Computed values

Compound, Space group, Case, Method, Mean outward shift of the defect site's first shell of neighbours [Å], Largest shift of a host atom [Å]
LaIrGe2Si, "I4mm, No. 107", "Ir(La)^× defect, 25-atom host supercell", r²SCAN, -0.020, 0.155